Calculated properties

| crystal | case | functional | remark | result |
|---|---|---|---|---|
| a-HfO₂ with a surface OH coverage of 6.7 per nm² | reaction O-[C6H11]* + MoO2Cl2 → O-MoOCl2(O[C6H11])* at a full inhibitor layer of 3-hexyne (bound by hexyne + H* → C6H11*; 2.5 per nm²), less one molecule per cell,, 1.19 nm² periodic slab, gas held at 10 Pa | transition-state theory on HSE06-D3(BJ)//r2SCAN+rVV10 | not checked against measurements; from a constrained structure, not a true saddle; one patch of a glass that a learned potential made; with estimated vibrations | log10(k/s⁻¹) from the adsorbed state at 400 °C -0.4 |
| low-cristobalite SiO₂(101) carrying 4.9 Si-H moieties per nm² | (1-ethyl-1,4-cyclohexadiene)(ethylbenzene)ruthenium adsorbed, in-plane cell area 1.63 nm² | transition-state theory on r2SCAN+rVV10 | not checked against measurements | Arrhenius E_a for molecular desorption at 250 °C 0.52 eV; log10(ν_des / s⁻¹) for desorption of the intact molecule at 250 °C 17.7; log10 of the rate coefficient for molecular desorption in s⁻¹ at 150 °C 11.5; log10 of the rate coefficient for molecular desorption in s⁻¹ at 250 °C 12.7 |